Calculated properties

amorphous InGaZnO4 (cooled at 270 K/ps), O atom (bonded to 1 In and 2 Ga at 1.85 to 2.08 Å), defect-free, quenched sample 8
functional: HSE06 on r2SCAN geometries
remark: such values missed their lab check; a learned potential made the glass
¹⁷O quadrupole coupling constant (C_Q): 5.77 MHz